Compound, Space group, Case, Theory, Remark, Result
A15 trimolybdenum silicide, Pm-3n, "Hf on the Mo site, Hf doping level: 16.7%", DFT (r2SCAN), -, density of states within about 0.4 eV of the Fermi level 0.439 states/eV per atom
(110)-oriented cubic Cs2LiFeCl6 surface, Fm-3m, thickness t = 10.6 Å, HSE12s, not the ground state, calculated band gap 2.78 eV
rhombohedral ZrHgS2, R-3m, -, BLYP, doubtful: the gap is so narrow that the bands may be crossed or inverted, calculated band gap 0.08 eV
La3MoO6, R-3, "neutral H interstitial, 40-atom cell, from the pure elements", DFT (r2SCAN), not the ground state; doubtful: two programs disagree under PBEsol, formation energy 0.27 eV